DFT results

KBH4(001) (P42/nmc), 6.5 Å film by MS2 -> ionization energy 7.03 eV